{"compound": "Sr2Pd6GaP", "space_group": "R-3m", "method": "DFT-r2SCAN", "electric field gradient V_zz at Sr [×10²¹ V/m²]": -0.84, "EFG asymmetry (Sr)": 0.00, "Sr quadrupolar coupling magnitude [MHz]": 6.16, "highest nuclear quadrupole resonance frequency of strontium [MHz]": 1.03, "electric field gradient V_zz at Ga [×10²¹ V/m²]": -16.9, "EFG asymmetry (Ga)": 0.00}
{"compound": "Ag2VSe4", "space_group": "P-42m, tetragonal", "method": "r2SCAN+rVV10", "electric field gradient V_zz at Se [×10²¹ V/m²]": -11.9, "EFG asymmetry (Se)": 0.80}
{"compound": "Sr2ZnAsP", "space_group": "P21/m", "method": "r2SCAN+rVV10", "electric field gradient V_zz at Zn [×10²¹ V/m²]": 12.5, "EFG asymmetry (Zn)": 0.48, "Zn quadrupolar coupling magnitude [MHz]": 36.9, "highest nuclear quadrupole resonance frequency of zinc [MHz]": 10.6, "electric field gradient V_zz at As [×10²¹ V/m²]": 5.18, "EFG asymmetry (As)": 0.69}
{"compound": "Na3B3O5(OH)2", "space_group": "Pnma, orthorhombic", "method": "DFT-r2SCAN", "electric field gradient V_zz at H [×10²¹ V/m²]": 3.23, "EFG asymmetry (H)": 0.12, "H quadrupolar coupling magnitude [MHz]": 0.223, "highest nuclear quadrupole resonance frequency of hydrogen [MHz]": 0.174}
{"compound": "Mg2InSn3", "space_group": "P4/mmm, tetragonal", "method": "DFT-r2SCAN", "electric field gradient V_zz at Mg [×10²¹ V/m²]": 0.04, "electric field gradient V_zz at In [×10²¹ V/m²]": 3.05, "EFG asymmetry (In)": 0.00, "In quadrupolar coupling magnitude [MHz]": 56.9, "highest nuclear quadrupole resonance frequency of indium [MHz]": 9.49}
{"compound": "RaAc2ZnS5", "space_group": "I4/mcm, tetragonal", "method": "r2SCAN+rVV10", "electric field gradient V_zz at Ac [×10²¹ V/m²]": -11.7, "EFG asymmetry (Ac)": 0.20}
{"compound": "ScMg2Ni", "space_group": "I4/mmm, tetragonal", "method": "DFT-r2SCAN", "electric field gradient V_zz at Sc [×10²¹ V/m²]": 1.21, "EFG asymmetry (Sc)": 0.00, "Sc quadrupolar coupling magnitude [MHz]": 6.41, "highest nuclear quadrupole resonance frequency of scandium [MHz]": 1.37}
{"compound": "LiTl(NO3)2", "space_group": "C2/c", "method": "DFT-r2SCAN", "electric field gradient V_zz at Li [×10²¹ V/m²]": -0.055, "EFG asymmetry (Li)": 0.91, "Li quadrupolar coupling magnitude [MHz]": 0.053, "highest nuclear quadrupole resonance frequency of lithium [MHz]": 0.030, "electric field gradient V_zz at Tl [×10²¹ V/m²]": 1.79, "EFG asymmetry (Tl)": 0.77}
{"compound": "PrNi2", "space_group": "Fd-3m, cubic", "method": "DFT-r2SCAN", "electric field gradient V_zz at Pr [×10²¹ V/m²]": 0.00, "electric field gradient V_zz at Ni [×10²¹ V/m²]": -2.59, "EFG asymmetry (Ni)": 0.00, "Ni quadrupolar coupling magnitude [MHz]": 10.2, "highest nuclear quadrupole resonance frequency of nickel [MHz]": 5.08}
{"compound": "SrAgScSe3", "space_group": "C2/m, monoclinic", "method": "DFT-r2SCAN", "electric field gradient V_zz at Sc [×10²¹ V/m²]": 0.90, "EFG asymmetry (Sc)": 0.41, "Sc quadrupolar coupling magnitude [MHz]": 4.79, "highest nuclear quadrupole resonance frequency of scandium [MHz]": 1.01}
{"compound": "Y4Bi2TeSe", "space_group": "P2/m, monoclinic", "method": "r2SCAN+rVV10", "electric field gradient V_zz at Te [×10²¹ V/m²]": -4.85, "EFG asymmetry (Te)": 0.41, "electric field gradient V_zz at Se [×10²¹ V/m²]": -2.58, "EFG asymmetry (Se)": 0.55}
{"compound": "YbRu3B2", "space_group": "P6/mmm, hexagonal", "method": "DFT-r2SCAN", "electric field gradient V_zz at Ru [×10²¹ V/m²]": 6.79, "EFG asymmetry (Ru)": 0.93, "Ru quadrupolar coupling magnitude [MHz]": 75.6, "highest nuclear quadrupole resonance frequency of ruthenium [MHz]": 20.2, "electric field gradient V_zz at B [×10²¹ V/m²]": -0.16, "EFG asymmetry (B)": 0.00}
{"compound": "ordered spinel lithium pentaferrite", "method": "r2SCAN+U", "electric field gradient V_zz at Li [×10²¹ V/m²]": 0.094, "EFG asymmetry (Li)": 0.00, "Li quadrupolar coupling magnitude [MHz]": 0.091, "highest nuclear quadrupole resonance frequency of lithium [MHz]": 0.046}
{"compound": "CrOF", "space_group": "Pmmn, orthorhombic", "method": "r2SCAN+U+rVV10", "electric field gradient V_zz at Cr [×10²¹ V/m²]": 1.31, "EFG asymmetry (Cr)": 0.21, "Cr quadrupolar coupling magnitude [MHz]": 4.74, "highest nuclear quadrupole resonance frequency of chromium [MHz]": 2.39, "electric field gradient V_zz at O [×10²¹ V/m²]": -1.91, "EFG asymmetry (O)": 0.99}
{"compound": "Hf2VIr3", "space_group": "R-3m, rhombohedral", "method": "DFT-r2SCAN", "electric field gradient V_zz at Hf [×10²¹ V/m²]": 3.09, "EFG asymmetry (Hf)": 0.00, "Hf quadrupolar coupling magnitude [MHz]": 252, "highest nuclear quadrupole resonance frequency of hafnium [MHz]": 53.9, "electric field gradient V_zz at V [×10²¹ V/m²]": -3.22, "EFG asymmetry (V)": 0.00}
{"compound": "Ca6PtAs2", "space_group": "P-62m, hexagonal", "method": "r2SCAN+rVV10", "electric field gradient V_zz at As [×10²¹ V/m²]": 2.27, "EFG asymmetry (As)": 0.00, "As quadrupolar coupling magnitude [MHz]": 17.1, "highest nuclear quadrupole resonance frequency of arsenic [MHz]": 8.55}